First-principles data

r2SCAN+rVV10 predicts that In3BiSe [P21/m] has a solar absorptance of an opaque sample of 47 %, a T_lum (film thickness 10 nm) of 17 %, a spectral width of the hyperbolic regime of 0.00 eV and a mean imaginary part of the interband dielectric function from 800 to 2500 nm of 19. hybrid DFT (HSE06) gives TiTe5 [Cm, monoclinic] a calculated minimum direct band gap of 0.73 eV, a calculated band gap in the presence of spin-orbit coupling of 0.16 eV and a calculated direct gap Eg,dir with spin-orbit coupling included of 0.38 eV. DFT (r2SCAN) gives Zr3C2 [Fddd, orthorhombic] a volume of 16 A^3/atom. r2SCAN+rVV10 shifted to the HSE06 gap predicts that Rb2BrF [P4/nmm, tetragonal] has a long-wavelength index of refraction of 1.55, an ε∞ of 2.40, a n(589 nm) of 1.57, a long-wavelength Δn of 0.006, a Δn at 589 nm of 0.007 and an Abbe number (νd) of 43. r2SCAN+rVV10 shifted to the HSE06 gap gives InNa2RbBr4 [P2/m, monoclinic] a real part of the refractive index for E ∥ b at 589 nm of 1.92, a refractive index at 589 nm in a direction 4° from the a axis of 1.92 and a refractive index at 589 nm approximately along c* of 1.96. DFT (r2SCAN) predicts that ScTi3Ru4 [Pmmm] has a PDOS(EF) of scandium 3d orbitals per eV per atom of Sc of 0.14, a PDOS(EF) of titanium 3d orbitals per eV per atom of Ti of 0.23 and a PDOS(EF) of ruthenium 4d orbitals per eV per atom of Ru of 0.13. r2SCAN+rVV10 predicts that PtFr2Se2 [Immm, orthorhombic] has a me* of 0.95 m₀. r2SCAN+U gives FeHP2O7 [P21/c, monoclinic] an incompressibility of 34 GPa. DFT (r2SCAN) predicts that Re2Ce2Si2C [C2/m, monoclinic] has a magnitude of ms(Ce) with SOC of 0.73 μB. DFT (r2SCAN) predicts that Bi2Ti5As2 [Cmce, orthorhombic] has a Drude plasma frequency of 1.77 eV, a root mean square (RMS) electron velocity on the Fermi surface of 1.90 ×10⁵ m/s, a product of resistivity and mean free path of 32.2 ×10⁻¹⁶ Ω m², a ħω_p,min of 1.52 eV, a largest principal plasma frequency of 1.93 eV and an electrical resistivity times electron mean free path (ρ·λ) for transport along the best axis of 29.3 ×10⁻¹⁶ Ω m². DFT (r2SCAN) predicts that Ga3Cr2Ti4C3 [C2/c, monoclinic] has a max. atomic-sphere spin moment ms of 1.49 μB and an energy of the lowest competing magnetic order relative to the lowest altermagnetic order of -95 meV per magnetic atom. DFT (r2SCAN) gives In2ZnLa3 [P-3m1, trigonal] an unscreened Drude ħω_p of 2.63 eV, an energy of the lowest-lying plasmon of 11.52 eV, a quasi-static Q_LSPR (−ε1/ε2) at 633 nm of 0.07, a solar absorptance of an opaque sample of 41 %, a T_lum (film thickness 10 nm) of 20 % and a spectral width of the hyperbolic regime of 0.00 eV. DFT (r2SCAN) gives MgCa2AsP [Cmc21, orthorhombic] a hole effective mass along [001] of 0.47 m₀, a hole effective mass along the b axis of 1.0 m₀ and a mh* (∥ a) of 1.6 m₀. DFT (r2SCAN) gives Rh6CeGe4 [P-6m2, hexagonal] (remark: metallic, and in good metals electrons carry most of the heat) a ratio of bulk to shear moduli (K/G) of 2.32, a longitudinal sound velocity of 5.42 km/s, a shear sound velocity of 2.83 km/s, a vm of 3.17 km/s, a θD of 378 K and a lower limit of lattice thermal conductivity of 0.99 W/(m·K). r2SCAN+rVV10 gives Cs2CdZn2S4 [C2/m] a calculated band gap of 2.6 eV. DFT (r2SCAN) gives Co3Ge4 [C2/m, monoclinic] an incompressibility of 131 GPa. DFT (r2SCAN) predicts that SnCu3 [R-3m, rhombohedral] has an average net Bader charge per Cu atom of -0.11 e and an average net Bader charge per Sn atom of 0.34 e. r2SCAN+rVV10 shifted to the HSE06 gap gives MgTl6Cl8 [Fm-3m, cubic] an optical absorption edge at 10 μm⁻¹ (direct transitions only) of 4.14 eV, a direct absorption coefficient at 589 nm of 0.00 per μm and an ideal solar cell efficiency for a 0.5 μm thick absorber with direct absorption only of 1.5 %. DFT (r2SCAN) predicts that Hf7SiO16 [P1, triclinic] has a splitting of the top two valence bands of 0.02 eV. r2SCAN+rVV10 predicts that C10H12N2O6SZn [C2/c] has an enthalpy of formation of -0.5 eV atom⁻¹. r2SCAN+U predicts that NiCuBaF7 [C2, monoclinic] has a ratio of bulk to shear moduli (K/G) of 2.06, a longitudinal sound velocity of 4.74 km/s, a shear sound velocity of 2.57 km/s, a vm of 2.87 km/s, a θD of 366 K and a lower limit of lattice thermal conductivity of 1.0 W/(m·K). DFT (r2SCAN) predicts that Ga3ZnNi4Y2 [P-4m2, tetragonal] (remark: metallic, and in good metals electrons carry most of the heat) has a ratio of bulk to shear moduli (K/G) of 4.44, a longitudinal sound velocity of 4.62 km/s, a shear sound velocity of 1.92 km/s, a vm of 2.17 km/s, a θD of 257 K and a lower limit of lattice thermal conductivity of 0.74 W/(m·K). DFT (r2SCAN) gives Zn2Au4Ba3 [C2/m, monoclinic] a Drude plasma frequency of 3.92 eV, a root mean square (RMS) electron velocity on the Fermi surface of 4.81 ×10⁵ m/s, a product of resistivity and mean free path of 17.7 ×10⁻¹⁶ Ω m², a ħω_p,min of 3.36 eV, a largest principal plasma frequency of 4.25 eV and an electrical resistivity times electron mean free path (ρ·λ) for transport along the best axis of 16.0 ×10⁻¹⁶ Ω m². hybrid DFT (HSE06) predicts that II-FeNaP2O7 has a calculated minimum direct band gap of 4.11 eV.